r²SCAN+rVV10 run on LaB₂N₃ [C222₁, no. 20] finished: ΔH_f = -1.5 eV per atom